gas-phase ion-pair formation e⁻ + Mo(iPrCp)H → MoH⁺ + iPrCp⁻ + e⁻
functional: PBE0-D3(BJ)//ωB97X-D3(BJ)
remark: not checked against measurements; a ground state's spin is unsure
thermodynamic threshold (T = 0 K): 9.00 eV

α-quartz SiO2 (space group P3221), Ir on Si's site, charge -3, spin 1, about C1 symmetry, nucleus: Ir with 4 O at 1.91 to 2.18 Å and 1 Si at 2.23 Å, part of the defect and with the most spin
functional: PBEsol on HSE06 geometries
remark: transition-metal guests' couplings missed their lab check; the ground state is unsure; much of the isotropic part may be the PAW potential's error; the PAW potential made test molecules' isotropic parts too large; the orbital term is left out, and may be large; the isotropic part lacks core polarization
isotropic ¹⁹³Ir hyperfine coupling a: 123 MHz

chlorinated α-Al2O3(0001), with 5.1 terminal Cl and 5.1 bridging OH per nm²
functional: r²SCAN ΔSCF on r²SCAN+rVV10 geometries
remark: its lab check passed, but had no case like this; its calibration, in a metal, may not carry over
BE(Al 2p3/2) relative to E_vac for interior atoms ~6 Å beneath the surface (single-line experimental calibration): 81.35 eV

CoAl (space group Pm-3m, #221), freestanding 1.2-nm-thick (110)-oriented thin film, 6 atomic layers, with 8.9 N atoms/nm² adsorbed in an ordered layer on the top face, 300 K, current along [1-10]
functional: RPBE on rescaled PBEsol geometries
remark: not checked against measurements
width-normalised Sharvin conductance G_Sh/W: 4.37 G₀/nm
Sharvin conductance per unit cross section G_Sh/A: 0.278 ×10¹⁵ S/m²
per-area ballistic conductance ratio (G/A)/(G/A)_bulk: 0.664
fraction of bulk conductivity at the same constant scattering time: 0.398
fraction of the adsorbate-free film's ballistic conductance along the same lattice direction: 0.677

[WO(O2)2(H2O)2] = [WO(O2)2(OH)(H2O)]⁻ + H⁺ in aqueous solution, ligand, in any protonation state: peroxide
functional: PBE0-D3(BJ)/SMD//B3LYP-D4 with 12 explicit outer waters
remark: the same calculation in ωB97M-V/SMD missed its lab check; the method's mean absolute error on like measurements is 2.2 log units
pK_a at 25 °C: 0.1

β-Ga2O3 (space group C2/m), Li on Ga's site, in its lowest form at each charge
functional: r²SCAN
remark: not checked against measurements
minimum principal component of the elastic dipole tensor, charge state -2, Fermi level at the valence band maximum (positive for expansion): 3.2 eV
median eigenvalue of P_ij for q = -2 and E_F = E_v (positive = lattice expansion): 4.0 eV
largest elastic dipole eigenvalue at charge -2, Fermi energy at the valence-band maximum (positive if the lattice expands): 4.3 eV

gaseous NbCl4F in the saturated vapor over solid Nb4Cl16F4, molecular crystal, space group P-1, 1 formula unit per primitive cell
functional: r²SCAN+rVV10//rev-vdW-DF2
remark: the same calculation in rev-vdW-DF2 missed its lab check on differences between like compounds; melting and decomposition are ignored
mole fraction x at the 1 Torr vapor-pressure temperature: 1

zinc-blende GeSi (space group F-43m), Ba on Si's site
functional: HSE
remark: a charge may not be stable; not converged with the cell's size
(2−/−) defect level above the top of the valence band: 0.96 eV
(2−/−) defect level below the bottom of the conduction band: 0.14 eV